TiF4 adsorbed on the Al-terminated Al3Ti(110) surface precovered with 17.1 Al atoms/nm², lateral cell area: 1.4 nm² / r²SCAN+rVV10//rev-vdW-DF2 (remark: the same calculation in rev-vdW-DF2 missed its lab check on clean surfaces; it binds differently on the clean surface) / adsorption energy difference from the bare surface (positive if weaker) 1.92 eV
NH2 adsorbed on Ru(0001) precovered with 1.9 Me-amd per nm², 1.59 nm² cell, Me-amd: N,N'-dimethylacetamidinate / r²SCAN+rVV10//rev-vdW-DF2 (remark: the same calculation in rev-vdW-DF2 missed its lab check on clean surfaces; the clean surface's cell may differ in width) / adsorption energy difference from the bare surface (positive if weaker) 0.26 eV